DFT results

Si dangling bond back-bonded to three O atoms near the interface of SiO2 on Si0.75Ge0.25(001) strained to Si, 3.6 Å into the amorphous SiO2 from interface 2, total charge 0, reaction: Si• + HCl → Si-Cl + H
functional: r2SCAN + harmonic transition-state theory
remark: one path at one site in one model; the released atom ends up bonded, not free; an end point may not be fully relaxed; more than one step, with one saddle converged; only H's modes are counted, with one too many at the saddle; no tunnelling; not checked against measurements
KIE (k_H/k_D) of the reverse reaction at 125 °C: 1.5
KIE (k_H/k_D) of the reverse reaction at 400 °C: 1.2